DFT results

r2SCANh gives Mg2HgO3 [P42/mmc] a calculated bandgap of 1.64 eV.

HSE06+D3 predicts that bromine monochloride [Cmcm, #63] has a calculated bandgap of 3.21 eV.

hybrid DFT (HSE06) gives Cu1 Ru2 Ti3 [P4/mmm, #123] a calculated bandgap of 0.00 eV.

DFT-PBEsol predicts that molybdenum tetraboride [P6₃/mmc, #194] has a calculated bandgap of 0.00 eV.